Computed values

formula & symmetry & case & functional & remark & result & experiment \\
\hline
orthorhombic perovskite barium zirconium sulfide(001) & - & d$_{slab}$ = 6.9 Å & PBEsol & - & conduction band minimum below the vacuum level 4.39 eV & - \\
MnSe$_{2}$O$_{6}$ & P2$_{1}$/c, no. 14 & antimony atom occupying a selenium lattice site (Sb$_\text{Se}$), doped with 12.5% antimony & LAK & - & total magnetization of the cell 11 μB; maximum local spin moment 2.897 μB & - \\
ZrPtSi$_{2}$(010) & Pmc2$_{1}$, no. 26 & d$_{slab}$ = 20.8 Å & PET-OMat-S (machine-learned potential) & - & specific surface energy 2.11 J/m² & - \\
Cu & Fm-3m & (110) surface, 7.6 Å film & revPBE & - & specific surface energy 1.78 J/m² & Cu (Fm-3m): mean surface energy = 1.72 J/m² (solid at melting point) \\
tetragonal FeTe & P4/nmm & sheet, 4 layers & PBE+D3(BJ) & - & total magnetic moment per atom 1.00 μ_B/atom & - \\
Zr$_{2}$Co$_{2}$PSb(11-20) & R3m, no. 160 & d$_{slab}$ = 6.3 Å & PBE & - & work function Φ 3.87 eV & - \\
CoCuGeSi & Pmn2$_{1}$, no. 31 & - & SevenNet-0 (machine-learned potential) & - & Voigt–Reuss–Hill shear modulus 34.66 GPa; VRH Young's modulus 96.39 GPa & - \\
BeCdSSe(11-20) & R3m, no. 160 & d$_{slab}$ = 5.8 Å & PBE0@PBE & - & theoretical energy gap 3.90 eV & - \\
antimony telluride & R-3m, no. 166 & two-dimensional (2D) nanosheet, 3 layers thick & LDA & - & theoretical lowest direct bandgap 0.251 eV & - \\
SnPb$_{2}$CGe$_{2}$(100) & I-4m2, no. 119 & d$_{slab}$ = 8.3 Å & r2SCAN+SOC & doubtful & density of states N(E) averaged over approximately E$_{F}$ ± 0.2 eV 0.290 states/eV per atom & - \\
TaN & P-62m & (10-10) surface, 16.6 Å film & PBE & - & density of states N(E) averaged over approximately E$_{F}$ ± 0.2 eV 0.252 states/eV per atom & - \\
Sb$_{4}$SeTe$_{5}$ & Cm, no. 8 & - & PBE0@PBE & doubtful: the step to a band edge, which was taken from another method's bands, may not hold here & theoretical energy gap 0.33 eV & - \\
In$_{3}$GaP$_{4}$ & Amm2, no. 38 & - & MACE-MPA-0 (machine-learned potential) & - & Debye temperature from elastic constants 299.5 K & - \\
CaCuP & P63/mmc & (11-20) surface, 8.0 Å film & LDA & doubtful: it includes the strain energy of another functional's geometry & specific surface energy 1.30 J/m² & - \\
Sn$_{2}$GeSTe$_{2}$ & P3m1, no. 156 & - & PBE & - & length of lattice vector a 4.286 Å; lattice parameter c 10.95 Å & - \\
cesium oxide(11-20) & R-3m, no. 166 & d$_{slab}$ = 4.2 Å & HSE06@PBE & - & ionization potential (IP) 3.14 eV & - \\
TaMoN$_{2}$(11-20) & P3m1, no. 156 & d$_{slab}$ = 6.1 Å & PBEsol & - & density of states N(E) averaged over approximately E$_{F}$ ± 0.2 eV 0.380 states/eV per atom & - \\
HfSSe & P3m1, no. 156 & neutral selenium self-interstitial (Se$_\text{i}$), 27-atom supercell at +1.5% equibiaxial strain parallel to (0001), pure elements as reservoirs & PBE+D3(BJ) & - & energy of formation 2.06 eV & - \\
covellite copper(II) sulfide & P6$_{3}$/mmc, no. 194 & bromine atom occupying a sulfur lattice site (Br$_\text{S}$) (4-fold site), doped with 16.7% bromine & r2SCAN & doubtful & density of states N(E) averaged over approximately E$_{F}$ ± 0.4 eV 0.562 states/eV per atom & - \\
Sr$_{4}$Bi$_{2}$O(100) & I4/mmm, no. 139 & d$_{slab}$ = 5.1 Å & PBE & - & ionization potential (IP) 3.02 eV & - \\
TiSiO4 & Cmmm & - & SevenNet-0 (machine-learned potential) & - & formation energy -2.81 eV per atom & - \\
La$_{4}$Ru$_{2}$MnFeSi$_{4}$ & I-42m, no. 121 & - & PBEsol & doubtful: it includes the strain energy of another functional's geometry & energy relative to the composition-weighted average of La$_{2}$RuFeSi$_{2}$ and La$_{2}$RuMnSi$_{2}$ in their P-4m2 forms 3.792 meV per atom & - \\
RbMnTe2 & I-4m2 & (100) surface, 4.3 Å film & PET-OMat-S (machine-learned potential) & - & specific surface energy 0.28 J/m² & - \\
bct Sn & I4/mmm & Pb substituting for Sn, 12.5% Pb & PBEsol & - & density of states N(E) averaged over approximately E$_{F}$ ± 0.4 eV 0.549 states/eV per atom & - \\